Computed values

HSE06 hybrid DFT run on MgZnCl4 (space group C2/m), In substituting for Mg, under +1.6% of biaxial strain in the (100) plane ({0001} on the underlying hexagonal axes), 1 in 6 finished: computed largest eigenvalue gap in the neighborhood of the Fermi level = 3.176 eV, computed electronic gap between occupied and empty levels = 1.145 eV, cell spin magnetic moment = 1 μB, highest spin moment of any atom = 0.340 μB
DFT-LDA run on NaBiS2 (space group R-3m), (11-20) surface, 6.1 Å film finished: surface energy σ = 0.82 J m-2